DFT results

Te$_2$Se (space group #1) | PW91 (remark: doubtful: it includes the strain energy of another functional's geometry) | energy of mixing from Te and Se in the P3121 structure -15.43 meV/atom
Te7Se5 (space group P1) | PBE+D3 (remark: doubtful: it includes the strain energy of another functional's geometry) | energy of mixing from Te and Se in the P3121 structure -1.284 meV/atom
Te$_4$Se$_5$ (space group #1) | r²SCAN (remark: doubtful: it includes the strain energy of another functional's geometry) | energy of mixing from Te and Se in the P3121 structure -15.58 meV/atom
TeSe$_2$ (space group #5) | GGA-PBE (remark: doubtful: the cell and its end members may not have kept one structure) | energy of mixing from Te and Se in the P3121 structure -12.46 meV/atom
TeSe$_5$ (space group #1) | PW91 (remark: doubtful: it includes the strain energy of another functional's geometry) | energy of mixing from Te and Se in the P3121 structure 5.114 meV/atom